compound & space group & system & method & remark & highest zone-center phonon frequency [cm⁻¹] \\
\hline
Ca2AsPS6 & No. 146 & ε_biax = -1% in the (0001) plane & MACE-MPA-0+D3(BJ) (machine-learned potential) & without LO-TO splitting & 520 \\